Crystal & System & Functional & Remark & Result \\
\hline
amorphous Ga2O3 (a-Ga2O3) & O atom (neighbours Ga at 1.88 Å (which has 5 O), Ga at 1.89 Å (4 O), Ga at 1.95 Å (4 O); 2.91 Å from the defect) at an O vacancy (charge 0; the missing O was bonded to 3 Ga; nearest metals Ga at 2.1 Å, Ga at 2.1 Å, Ga at 2.3 Å, Ga at 3.0 Å and Ga at 3.2 Å) & r²SCAN & not checked against measurements; a learned potential made the glass; with the core hole its sign may differ & initial-state contribution to the O 1s binding energy shift from the average over O atoms in the defect-free film 0.66 eV; initial-state chemical shift of the O 1s XPS binding energy from the same atom's defect-free value -0.64 eV \\
a-In-Zn-O (cation ratio In:Zn = 5:1) & O atom (bonded to 4 In; 2.47 Å from the defect) at interstitial H (charge -1; as H on metal; nearest metals In at 1.8 Å, In at 1.9 Å, In at 2.1 Å, Zn at 3.1 Å and In at 3.4 Å) & r²SCAN & not checked against measurements; a learned potential made the glass; the structure isn't a minimum in HSE06; usually not the lowest form at this charge; without the cell's charged background, about 0.2 eV higher per unit of positive charge; with the core hole its sign may differ & initial-state contribution to the O 1s binding energy shift from the average over O atoms in the defect-free film -0.35 eV; initial-state chemical shift of the O 1s XPS binding energy from the same atom's defect-free value -0.32 eV \\
a-In-Zn-O (cation ratio In:Zn = 1:2) & O atom (bonded to 2 In and 2 Zn; to 3 In and 2 Zn without the defect; 3.07 Å from the defect) at an O vacancy (charge 0; the missing O was bonded to 2 In and 1 Zn; nearest metals In at 1.6 Å, Zn at 1.6 Å, In at 2.1 Å, Zn at 2.9 Å and Zn at 3.2 Å) & r²SCAN & not checked against measurements; a learned potential made the glass; with the core hole its sign may differ & initial-state contribution to the O 1s binding energy shift from the average over O atoms in the defect-free film 0.03 eV; initial-state chemical shift of the O 1s XPS binding energy from the same atom's defect-free value -0.12 eV \\
amorphous phase of In-Ga-Zn-O with 1:2:1 cation stoichiometry & O atom (neighbours Ga at 1.81 Å (which has 4 O), Zn at 2.01 Å (4 O), Zn at 2.06 Å (5 O), In at 2.24 Å (7 O)), sample 5, generated by quenching, no defect introduced & r²SCAN & not checked against measurements; a learned potential made the glass & initial-state contribution to the O 1s binding energy shift from the average over O atoms in the defect-free film -0.47 eV \\
amorphous phase of In-Ga-Zn-O with 10:1:1 cation stoichiometry & O atom (neighbours In at 2.11 Å (which has 5 O), In at 2.15 Å (6 O), In at 2.23 Å (4 O), In at 2.38 Å (6 O); 1.89 Å from the defect) at an O vacancy (charge 0; the missing O was bonded to 3 In; nearest metals In at 2.1 Å, In at 2.2 Å, In at 2.8 Å, In at 3.6 Å and In at 3.6 Å) & r²SCAN & not checked against measurements; a learned potential made the glass; it may ionize in a larger cell; includes a lasting rearrangement of the glass; with the core hole its sign may differ & initial-state contribution to the O 1s binding energy shift from the average over O atoms in the defect-free film 0.30 eV; initial-state chemical shift of the O 1s XPS binding energy from the same atom's defect-free value 0.79 eV \\
a-In-Zn-O (cation ratio In:Zn = 2:1) & O atom (bonded to 1 In and 2 Zn; to 2 In and 2 Zn without the defect; 2.59 Å from the defect) at an O vacancy (charge +2; the missing O was bonded to 3 In and 1 Zn; nearest metals In at 2.3 Å, Zn at 2.4 Å, In at 2.7 Å, In at 2.8 Å and In at 3.0 Å) & r²SCAN & not checked against measurements; a learned potential made the glass; includes a lasting rearrangement of the glass; without the cell's charged background, about 0.2 eV higher per unit of positive charge; with the core hole its sign may differ & initial-state contribution to the O 1s binding energy shift from the average over O atoms in the defect-free film 0.30 eV; initial-state chemical shift of the O 1s XPS binding energy from the same atom's defect-free value 0.24 eV \\
a-Ga-Zn-O (cation ratio Ga:Zn = 2:1) & O atom (bonded to 2 Ga and 1 Zn; 3.07 Å from the defect) at interstitial H (charge +1; as a hydroxyl; nearest metals Ga at 2.5 Å, Ga at 2.6 Å, Ga at 2.7 Å, Zn at 2.9 Å and Ga at 2.9 Å) & r²SCAN & not checked against measurements; a learned potential made the glass; includes a lasting rearrangement of the glass; without the cell's charged background, about 0.2 eV higher per unit of positive charge; with the core hole its sign may differ & initial-state contribution to the O 1s binding energy shift from the average over O atoms in the defect-free film -0.24 eV; initial-state chemical shift of the O 1s XPS binding energy from the same atom's defect-free value -0.17 eV \\
a-In-Zn-O (cation ratio In:Zn = 1:5) & O atom (bonded to 4 Zn; 3.16 Å from the defect) at an O vacancy (charge +2; the missing O was bonded to 2 In and 2 Zn; nearest metals Zn at 2.3 Å, Zn at 2.4 Å, In at 2.4 Å, In at 2.7 Å and Zn at 2.9 Å) & r²SCAN & not checked against measurements; a learned potential made the glass; without the cell's charged background, about 0.2 eV higher per unit of positive charge; with the core hole its sign may differ & initial-state contribution to the O 1s binding energy shift from the average over O atoms in the defect-free film 0.01 eV; initial-state chemical shift of the O 1s XPS binding energy from the same atom's defect-free value 0.37 eV \\
amorphous phase of In-Ga-Zn-O with 2:3:1 cation stoichiometry & O atom (bonded to 1 In and 3 Ga; to 3 Ga without the defect; 3.44 Å from the defect) at an O vacancy (charge +2; the missing O was bonded to 2 In and 2 Zn; nearest metals In at 1.8 Å, Zn at 2.0 Å, Zn at 2.3 Å, In at 3.0 Å and Ga at 3.3 Å) & r²SCAN & not checked against measurements; a learned potential made the glass; without the cell's charged background, about 0.2 eV higher per unit of positive charge; with the core hole its sign may differ & initial-state contribution to the O 1s binding energy shift from the average over O atoms in the defect-free film 0.27 eV; initial-state chemical shift of the O 1s XPS binding energy from the same atom's defect-free value 0.47 eV \\
amorphous phase of In-Ga-Zn-O with 2:1:2 cation stoichiometry & O atom (bonded to 1 In and 3 Zn; 2.79 Å from the defect) at an O vacancy with one H 2.2 Å away (charge -1; as H on metal; the missing O was bonded to 1 In and 3 Zn; the metals nearest to the vacant site are Zn at 1.5 Å, In at 1.9 Å, Zn at 2.4 Å, Zn at 2.5 Å and Zn at 3.7 Å) & r²SCAN & not checked against measurements; a learned potential made the glass; metals trap two of the electrons, and in HSE06 such forms are almost never as stable as charge +1; without the cell's charged background, about 0.2 eV higher per unit of positive charge; with the core hole its sign may differ & initial-state contribution to the O 1s binding energy shift from the average over O atoms in the defect-free film 0.01 eV; initial-state chemical shift of the O 1s XPS binding energy from the same atom's defect-free value 0.16 eV \\
a-In-Zn-O (cation ratio In:Zn = 1:3) & O atom (bonded to 1 In and 3 Zn; 2.87 Å from the defect) at an O vacancy with one H 3.4 Å away (charge -1; as H on metal; the missing O was bonded to 3 In and 1 Zn; the metals nearest to the vacant site are In at 1.7 Å, Zn at 2.0 Å, Zn at 2.2 Å, Zn at 2.7 Å and Zn at 3.0 Å) & r²SCAN & not checked against measurements; a learned potential made the glass; it may ionize in a larger cell; metals trap two of the electrons, and in HSE06 such forms are almost never as stable as charge +1; without the cell's charged background, about 0.2 eV higher per unit of positive charge; with the core hole its sign may differ & initial-state contribution to the O 1s binding energy shift from the average over O atoms in the defect-free film 0.10 eV; initial-state chemical shift of the O 1s XPS binding energy from the same atom's defect-free value -0.05 eV \\
amorphous Ga-Zn oxide (Ga:Zn = 1:5) & O atom (bonded to 4 Zn; 2.91 Å from the defect) at an O vacancy holding two H (charge +2; as one H on metal and a hydroxyl; the missing O was bonded to 4 Zn; nearest metals Zn at 1.9 Å, Zn at 2.0 Å, Zn at 2.4 Å, Zn at 2.7 Å and Zn at 3.5 Å) & r²SCAN & not checked against measurements; a learned potential made the glass; without the cell's charged background, about 0.2 eV higher per unit of positive charge; with the core hole its sign may differ & initial-state contribution to the O 1s binding energy shift from the average over O atoms in the defect-free film 0.49 eV; initial-state chemical shift of the O 1s XPS binding energy from the same atom's defect-free value 0.44 eV \\
a-Ga-Zn-O (cation ratio Ga:Zn = 1:1) & O atom (bonded to 2 Ga and 1 Zn; 3.19 Å from the defect) at interstitial H (charge +1; as a hydroxyl; nearest metals Zn at 2.3 Å, Ga at 2.6 Å, Ga at 2.6 Å, Zn at 2.6 Å and Zn at 2.7 Å) & r²SCAN & not checked against measurements; a learned potential made the glass; without the cell's charged background, about 0.2 eV higher per unit of positive charge; with the core hole its sign may differ & initial-state contribution to the O 1s binding energy shift from the average over O atoms in the defect-free film 0.03 eV; initial-state chemical shift of the O 1s XPS binding energy from the same atom's defect-free value 0.11 eV \\
amorphous In-Ga-Zn oxide (In:Ga:Zn = 1:1:4) & O atom (bonded to 1 In and 3 Zn; 3.29 Å from the defect) at an O vacancy (charge 0; the missing O was bonded to 1 In and 2 Zn; nearest metals Zn at 1.6 Å, Zn at 1.7 Å, In at 1.8 Å, Zn at 2.8 Å and In at 3.0 Å) & r²SCAN & not checked against measurements; a learned potential made the glass; with the core hole its sign may differ & initial-state contribution to the O 1s binding energy shift from the average over O atoms in the defect-free film 0.18 eV; initial-state chemical shift of the O 1s XPS binding energy from the same atom's defect-free value -0.07 eV \\
a-Ga-Zn-O (cation ratio Ga:Zn = 1:2) & O atom (bonded to 2 Ga and 1 Zn; 3.08 Å from the defect) at an O vacancy holding one H (charge -1; as H on metal; the missing O was bonded to 1 Ga and 2 Zn; nearest metals Zn at 1.5 Å, Ga at 1.6 Å, Zn at 1.9 Å, Ga at 3.2 Å and Zn at 3.2 Å) & r²SCAN & not checked against measurements; a learned potential made the glass; metals trap two of the electrons, and in HSE06 such forms are almost never as stable as charge +1; without the cell's charged background, about 0.2 eV higher per unit of positive charge; with the core hole its sign may differ & initial-state contribution to the O 1s binding energy shift from the average over O atoms in the defect-free film -0.18 eV; initial-state chemical shift of the O 1s XPS binding energy from the same atom's defect-free value -0.25 eV \\
amorphous phase of In-Ga-Zn-O with 1:3:6 cation stoichiometry & O atom (bonded to 2 In and 2 Zn; 2.54 Å from the defect) at an O vacancy holding two H (charge +2; as one H on metal and a hydroxyl; the missing O was bonded to 3 In and 1 Zn; nearest metals In at 2.2 Å, In at 2.4 Å, Zn at 2.5 Å, In at 3.1 Å and In at 3.2 Å) & r²SCAN & not checked against measurements; a learned potential made the glass; without the cell's charged background, about 0.2 eV higher per unit of positive charge; with the core hole its sign may differ & initial-state contribution to the O 1s binding energy shift from the average over O atoms in the defect-free film 0.34 eV; initial-state chemical shift of the O 1s XPS binding energy from the same atom's defect-free value -0.09 eV \\
amorphous In-Ga-Zn oxide (In:Ga:Zn = 4:1:1) & O atom (bonded to 4 In; to 3 In without the defect; 3.32 Å from the defect) at an O vacancy holding one H (charge -1; as H on metal; the missing O was bonded to 4 In; nearest metals In at 1.6 Å, In at 2.0 Å, In at 2.3 Å, In at 2.7 Å and In at 3.8 Å) & r²SCAN & not checked against measurements; a learned potential made the glass; it may ionize in a larger cell; metals trap two of the electrons, and in HSE06 such forms are almost never as stable as charge +1; without the cell's charged background, about 0.2 eV higher per unit of positive charge; with the core hole its sign may differ & initial-state contribution to the O 1s binding energy shift from the average over O atoms in the defect-free film -0.04 eV; initial-state chemical shift of the O 1s XPS binding energy from the same atom's defect-free value -0.14 eV \\
a-In-Ga-O (cation ratio In:Ga = 1:5) & interstitial H (charge +1) & r²SCAN & not checked against measurements; a learned potential made the glass; without the cell's charged background, about 0.2 eV higher per unit of positive charge; with the core hole its sign may differ; some sites include a lasting rearrangement of the glass & initial-state O 1s BE shift (avg. over non-OH O within 4 Å of the defect vs. same atoms without it, avg. of 32 sites) 0.11 eV; initial-state ΔE_B(O 1s) (mean for non-hydroxyl O within 4 Å of the defect, referenced to the same atoms in the defect-free cell, lowest of 32 sites) -0.06 eV; highest of 32 per-site averages of the initial-state O 1s XPS binding energy shift for non-hydroxyl oxygen within 4 Å of the defect, with respect to the same atoms in its absence 0.24 eV \\
melt-quenched amorphous InGaZnO4 (quench rate 3 K/ps) & O atom (neighbours Ga at 1.87 Å (which has 4 O), In at 2.15 Å (6 O), In at 2.16 Å (4 O); 2.44 Å from the defect) at interstitial H (charge -1; as H on metal; nearest metals Ga at 1.8 Å, In at 1.9 Å, Ga at 2.6 Å, In at 2.8 Å and Zn at 3.5 Å) & r²SCAN & not checked against measurements; a learned potential made the glass; usually not the lowest form at this charge; includes a lasting rearrangement of the glass; without the cell's charged background, about 0.2 eV higher per unit of positive charge; with the core hole its sign may differ & initial-state contribution to the O 1s binding energy shift from the average over O atoms in the defect-free film -0.49 eV; initial-state chemical shift of the O 1s XPS binding energy from the same atom's defect-free value -0.55 eV \\
amorphous phase of In-Ga-Zn-O with 5:1:6 cation stoichiometry & O atom (bonded to 2 In, 1 Ga and 1 Zn; 2.50 Å from the defect) at an O vacancy (charge +2; the missing O was bonded to 3 In and 1 Ga; nearest metals In at 2.4 Å, In at 2.5 Å, Ga at 2.6 Å, In at 2.8 Å and Zn at 3.4 Å) & r²SCAN & not checked against measurements; a learned potential made the glass; without the cell's charged background, about 0.2 eV higher per unit of positive charge; with the core hole its sign may differ & initial-state contribution to the O 1s binding energy shift from the average over O atoms in the defect-free film 0.41 eV; initial-state chemical shift of the O 1s XPS binding energy from the same atom's defect-free value 0.45 eV \\
amorphous In-Ga-Zn oxide (In:Ga:Zn = 3:1:1) & O atom (bonded to 2 In and 1 Zn; 2.44 Å from the defect) at an O vacancy with one H 2.7 Å away (charge -1; as H on metal; the missing O was bonded to 2 In and 1 Ga; the metals nearest to the vacant site are In at 1.5 Å, Ga at 1.7 Å, In at 2.9 Å, Zn at 3.2 Å and In at 3.3 Å) & r²SCAN & not checked against measurements; a learned potential made the glass; metals trap two of the electrons, and in HSE06 such forms are almost never as stable as charge +1; includes a lasting rearrangement of the glass; without the cell's charged background, about 0.2 eV higher per unit of positive charge; with the core hole its sign may differ & initial-state contribution to the O 1s binding energy shift from the average over O atoms in the defect-free film -0.55 eV; initial-state chemical shift of the O 1s XPS binding energy from the same atom's defect-free value -0.21 eV \\
amorphous Ga-Zn oxide (Ga:Zn = 5:1) & O atom (bonded to 3 Ga; to 2 Ga without the defect; 2.98 Å from the defect) at an O vacancy (charge +2; the missing O was bonded to 3 Ga; nearest metals Ga at 2.1 Å, Ga at 2.6 Å, Ga at 2.7 Å, Ga at 2.9 Å and Ga at 3.8 Å) & r²SCAN & not checked against measurements; a learned potential made the glass; includes a lasting rearrangement of the glass; without the cell's charged background, about 0.2 eV higher per unit of positive charge; with the core hole its sign may differ & initial-state contribution to the O 1s binding energy shift from the average over O atoms in the defect-free film -0.12 eV; initial-state chemical shift of the O 1s XPS binding energy from the same atom's defect-free value 0.29 eV \\
amorphous phase of In-Ga-Zn-O with 1:3:2 cation stoichiometry & O atom (bonded to 2 Ga and 1 Zn; 3.38 Å from the defect) at interstitial H (charge -1; as a hydroxyl; nearest metals Ga at 2.3 Å, Zn at 2.5 Å, Zn at 3.0 Å, In at 3.2 Å and Zn at 3.4 Å) & r²SCAN & not checked against measurements; a learned potential made the glass; metals trap two of the electrons, and in HSE06 such forms are almost never as stable as charge +1; without the cell's charged background, about 0.2 eV higher per unit of positive charge; with the core hole its sign may differ & initial-state contribution to the O 1s binding energy shift from the average over O atoms in the defect-free film 0.30 eV; initial-state chemical shift of the O 1s XPS binding energy from the same atom's defect-free value 0.03 eV \\
amorphous In-Ga oxide (In:Ga = 2:1) & O atom (bonded to 3 In and 1 Ga; 2.40 Å from the defect) at interstitial H (charge -1; as a hydroxyl; nearest metals In at 2.5 Å, In at 2.6 Å, In at 2.7 Å, Ga at 2.8 Å and Ga at 3.1 Å) & r²SCAN & not checked against measurements; a learned potential made the glass; metals trap two of the electrons, and in HSE06 such forms are almost never as stable as charge +1; includes a lasting rearrangement of the glass; without the cell's charged background, about 0.2 eV higher per unit of positive charge; with the core hole its sign may differ & initial-state contribution to the O 1s binding energy shift from the average over O atoms in the defect-free film 0.49 eV; initial-state chemical shift of the O 1s XPS binding energy from the same atom's defect-free value 0.37 eV \\